Computed values

compound	space group	theory	near-Fermi-level density of states (DOS, window half-width ≈ 0.4 eV) [states/eV per atom]
Hf2CoSn	P21/m	HSEsol	0.548
CoPd2Ge5Sb3	P1	HSE06	0.290